Simulation summary

trigonal CrRbTeO6 (P312) (at 5 GPa) was studied in PBEsol0, where its net magnetic moment μ equals 0.1 Bohr magnetons per atom.
C4H6I2N2Zn (Cmcm) (at 8 GPa) was studied in GLLB-SC (remark: doubtful), where its directional harmonic mean hole mass ⟨1/mh*⟩⁻¹ equals 0.597 m0.
Within RPA@r2SCAN, AgSc2AlO5 (P3m1) is found to have an E_form of -2.8 eV per atom.
orthorhombic Zn5MgO6 (C222) (-0.8% (010) biaxial strain) was studied in PBEsol, where its directional harmonic mean hole mass ⟨1/mh*⟩⁻¹ equals 0.543 m0, its ΔE vs. the undeformed cell equals 0.588 meV/atom and its average in-plane stress (tensile positive) equals -0.805 GPa.
Within r2SCAN, hexagonal Sn3Rh2RuU3 (P-6) (+0.5% (0001) biaxial strain) is found to have a volume of 21 A^3/atom.
Within r2SCAN+D3(BJ), Ge2Sn3S6Se4 (P3m1) is found to have a volumetric mass density of 4.885 g/cm3, an average distance from each atom to its closest neighbor of 2.555 angstrom, a cell parameter a of 3.633 angstrom and a mean Ge-site bond distance (CN = 6) of 2.522 angstrom.
Within SCAN, rhombohedral Ga2MnBa2O6 (R-3m) (at 5 GPa) is found to have a net magnetic moment μ of 0.3 Bohr magnetons per atom.
tetragonal CoNiSi (P4/nmm) (constrained to the RuCoSi lattice) was studied in mBEEF, where its calculated energy band gap equals 0.0 eV.